Simulation summary

rev-vdW-DF2 predicts that hexafluoroacetylacetone (enol) adsorbed on bare Cu(100) (coverage 0.99 per nm², intact) has a shortest bond from adsorbate C to surface Cu of 2.02 Å.